First-principles data

According to DFT (r2SCAN), ordered Cd0.75Zn0.25Se in P-4m2 has a volume of 27 Å³/atom.

According to DFT (PBEsol), RbBaSbCl6 in P312 has an energy of formation of -1.7 eV/atom.

In experiments on In0.5Al0.5P (alloy, F-43m), the smallest direct gap is 2.61 eV (film, 6e+17 carriers per cm³, p-type cladding layer in laser structure, photoreflectance). According to GLLB-SC, CuPt-ordered In0.5Al0.5P in R3m (+2% uniaxial strain along [0001]) has a computed smallest direct gap of 2.529 eV.

According to DFT (PBEsol), HgZn4Se4Te in Imm2 has a bulk modulus of 59 GPa.

At the DFT (r2SCAN) level, Co2PdPt5 in I4/mmm (+1.2% uniaxial strain along [001]) shows a lowest optical phonon at the zone centre (negative if imaginary) of 61.85 cm⁻¹.

At the HSE03 level, La4AsTe3 in Cmmm shows a computed band gap of 0.0 eV.

According to DFT (r2SCAN), Na2TaBiO6 in R3 (+0.8% biaxial strain in the (0001) plane) has an energy relative to the unstrained cell of 1.121 meV/atom and a mean in-plane stress, positive in tension of 1.833 GPa.

At the DFT (PBEsol) level, Ca2LaNbO6 in R-3 shows a mean electron mass of 1.00 m_e.

At the DFT (PBEsol) level, MgSn2S3 in I4/mmm (remark: doubtful: the gap is so narrow that the bands may be inverted) shows a hole mass (harmonic mean over directions) of 0.114 m_e.

At the r²SCAN+D3(BJ) level, InGa3Te2S2 in P3m1 (at 1.5 GPa) shows a lattice constant a of 3.855 Å, a lattice constant c of 15.97 Å, a density of 5.198 g/cm³, a mean distance to the nearest neighbour of 2.498 Å, a shortest distance from S to its first shell of neighbours of 2.408 Å and a longest distance from S to its first shell of neighbours of 2.410 Å.

At the DFT (PBEsol) level, Sn2Si3C4Ge in P3m1 (+1% uniaxial strain along [11-20], other dimensions held) shows a density of states within about 0.2 eV of the Fermi level of 0.109 states/eV per atom, an energy relative to the unstrained cell of 1.117 meV/atom and a uniaxial stress, positive in tension of 2.521 GPa.

At the DFT (r2SCAN) level, KHSe in R3m shows an elastic Debye temperature of 172.4 K.